## Zn2PdO4 in Imma
DFT-r2SCAN results
elastic stiffness C11: 231 GPa
elastic stiffness C12: 106 GPa
elastic stiffness C13: 137 GPa
elastic stiffness C22: 309 GPa
elastic stiffness C23: 140 GPa
elastic stiffness C33: 220 GPa

## MnSb4Se7 in C2/m
r²SCAN+rVV10 results
elastic stiffness C11: 62.9 GPa
elastic stiffness C12: 30.4 GPa
elastic stiffness C13: 15.6 GPa
elastic stiffness C22: 89.3 GPa
elastic stiffness C23: 15.0 GPa
elastic stiffness C33: 42.2 GPa

## Zr4Bi2AsP in P-3m1
DFT-r2SCAN results
elastic stiffness C11: 164 GPa
elastic stiffness C12: 71.9 GPa
elastic stiffness C13: 84.3 GPa
elastic stiffness C33: 180 GPa
elastic stiffness C44: 98.7 GPa
elastic stiffness C14: -3.5 GPa

## NbV6W in Amm2
DFT-r2SCAN results
elastic stiffness C44: 33.0 GPa
elastic stiffness C55: 70.7 GPa
elastic stiffness C66: 34.6 GPa

## Cr2FeIrN in Pmm2
DFT-r2SCAN results
elastic stiffness C11: 374 GPa
elastic stiffness C12: 108 GPa
elastic stiffness C13: 101 GPa
elastic stiffness C22: 324 GPa
elastic stiffness C23: 108 GPa
elastic stiffness C33: 377 GPa

## Mg2Pt3Cu in Cmmm
DFT-r2SCAN results
elastic stiffness C44: 85.1 GPa
elastic stiffness C55: 91.8 GPa
elastic stiffness C66: 106 GPa

## BaLaNi4Si2 in P-6m2
DFT-r2SCAN results
elastic stiffness C11: 190 GPa
elastic stiffness C12: 68.8 GPa
elastic stiffness C13: 48.0 GPa
elastic stiffness C33: 139 GPa
elastic stiffness C44: 14.8 GPa

## Na2Se2 in P63/mmc
r²SCAN+rVV10 results
elastic stiffness C11: 48.1 GPa
elastic stiffness C12: 24.6 GPa
elastic stiffness C13: 10.6 GPa
elastic stiffness C33: 52.0 GPa
elastic stiffness C44: 13.3 GPa

## Rb4Nb2OS10 in Pca21
r²SCAN+rVV10 results
elastic stiffness C44: 8.6 GPa
elastic stiffness C55: 9.8 GPa
elastic stiffness C66: 10.9 GPa

## SrBiCr2O6 in P1
r²SCAN+U results
elastic stiffness C11: 263 GPa
elastic stiffness C12: 83.7 GPa
elastic stiffness C13: 77.8 GPa
elastic stiffness C22: 274 GPa
elastic stiffness C23: 90.6 GPa
elastic stiffness C33: 254 GPa

## As2Te2S in P-1
r²SCAN+rVV10 results
elastic stiffness C45: -3.5 GPa
elastic stiffness C46: -2.4 GPa
elastic stiffness C56: 0.3 GPa

## Mn2InCr3Se8 in R-3m
DFT-r2SCAN results
elastic stiffness C11: 111 GPa
elastic stiffness C12: 48.2 GPa
elastic stiffness C13: 47.9 GPa
elastic stiffness C33: 124 GPa
elastic stiffness C44: 23.5 GPa
elastic stiffness C14: 7.1 GPa

## SrMg30FeO32 in P4/mmm
r²SCAN+U results
elastic stiffness C11: 294 GPa
elastic stiffness C12: 91.1 GPa
elastic stiffness C13: 95.2 GPa
elastic stiffness C33: 303 GPa
elastic stiffness C44: 143 GPa
elastic stiffness C66: 137 GPa

## YCu2O4 in I41/a
DFT-r2SCAN results
elastic stiffness C11: 256 GPa
elastic stiffness C12: 109 GPa
elastic stiffness C13: 119 GPa
elastic stiffness C33: 403 GPa
elastic stiffness C44: 70.2 GPa
elastic stiffness C66: 55.7 GPa

## Ba2AuP in R3m
r²SCAN+rVV10 results
elastic stiffness C11: 47.3 GPa
elastic stiffness C12: 22.3 GPa
elastic stiffness C13: 19.2 GPa
elastic stiffness C33: 47.9 GPa
elastic stiffness C44: 16.9 GPa
elastic stiffness C14: -3.2 GPa

## VRhIr2 in Ama2
DFT-r2SCAN results
elastic stiffness C44: 198 GPa
elastic stiffness C55: 143 GPa
elastic stiffness C66: 150 GPa

## Ba2Ni2Ag in Immm
DFT-r2SCAN results
elastic stiffness C11: 81.1 GPa
elastic stiffness C12: 24.7 GPa
elastic stiffness C13: 26.0 GPa
elastic stiffness C22: 21.0 GPa
elastic stiffness C23: 19.9 GPa
elastic stiffness C33: 69.3 GPa

## K3ReO2(CN)4 in P-1
DFT-r2SCAN results
elastic stiffness C45: 0.0 GPa
elastic stiffness C46: 0.0 GPa
elastic stiffness C56: 1.1 GPa

## Sc5IrGa4 in P4/mmm
DFT-r2SCAN results
elastic stiffness C11: 104 GPa
elastic stiffness C12: 101 GPa
elastic stiffness C13: 84.8 GPa
elastic stiffness C33: 106 GPa
elastic stiffness C44: 75.7 GPa
elastic stiffness C66: 76.9 GPa

## Ti5RhPt2 in P-4m2
DFT-r2SCAN results
elastic stiffness C11: 316 GPa
elastic stiffness C12: 113 GPa
elastic stiffness C13: 123 GPa
elastic stiffness C33: 356 GPa
elastic stiffness C44: 71.2 GPa
elastic stiffness C66: 62.9 GPa

## Mg2Ni2Ga in C2/c
DFT-r2SCAN results
elastic stiffness C44: 30.7 GPa
elastic stiffness C55: 56.6 GPa
elastic stiffness C66: 45.9 GPa
elastic stiffness C15: -22.5 GPa
elastic stiffness C25: 0.4 GPa
elastic stiffness C35: -11.1 GPa

## BeZnGe2As4 in I-42m
DFT-r2SCAN results
elastic stiffness C11: 123 GPa
elastic stiffness C12: 48.2 GPa
elastic stiffness C13: 50.1 GPa
elastic stiffness C33: 120 GPa
elastic stiffness C44: 63.3 GPa
elastic stiffness C66: 64.0 GPa

## SrAg2Au4 in I4/mmm
DFT-r2SCAN results
elastic stiffness C11: 129 GPa
elastic stiffness C12: 83.5 GPa
elastic stiffness C13: 64.4 GPa
elastic stiffness C33: 164 GPa
elastic stiffness C44: 17.4 GPa
elastic stiffness C66: 27.1 GPa

## ScAu8Zn4 in I4/mmm
DFT-r2SCAN results
elastic stiffness C11: 158 GPa
elastic stiffness C12: 101 GPa
elastic stiffness C13: 76.8 GPa
elastic stiffness C33: 124 GPa
elastic stiffness C44: 21.4 GPa
elastic stiffness C66: 30.6 GPa